Compound, Symmetry, Functional, Result
silver rhenium chloride Ag2ReCl6, "R-3, rhombohedral", r2SCAN+rVV10, E(VB) − E(VB−1) in the spin channel of the valence-band maximum 0.14 eV
O7P2V, "C2/c, monoclinic", r2SCAN+U, E(VB) − E(VB−1) in the spin channel of the valence-band maximum 1.83 eV
copper zinc fluoride CuZn2F6, "P2_1/c, monoclinic", r2SCAN, E(VB) − E(VB−1) in the spin channel of the valence-band maximum 0.00 eV; energy offset to the valence-band maximum of the other spin channel 0.70 eV
mercury nickel fluoride Hg4NiF10, "C2/m, monoclinic", r2SCAN+U, E(VB) − E(VB−1) in the spin channel of the valence-band maximum 0.16 eV